Within PBE, W3MoN4 [Pmm2] (-0.8% biaxial strain in the (100) plane) is found to have a longest W–X distance (X = first-shell neighbor) of 2.205 angstrom and a strain component in the direction normal to (100) of 0.539 %. ordered WGe0.5Si1.5 [No. 38] (+2% strain applied along the [100] axis) was studied in PBE, where its longest W–X distance (X = first-shell neighbor) equals 2.711 angstrom and its average Poisson strain equals -0.269 %. WMo3Te8 [Imm2] (+1% uniaxial strain along [100]) was studied in rev-vdW-DF2, where its longest W–X distance (X = first-shell neighbor) equals 2.741 angstrom and its average Poisson strain equals -0.215 %. Within PBEsol, wolframite-type MgWO4 (under biaxial strain of +1.6% in the (100) plane) is found to have a longest W–X distance (X = first-shell neighbor) of 2.131 angstrom and a strain component in the direction normal to (100) of -1.452 %.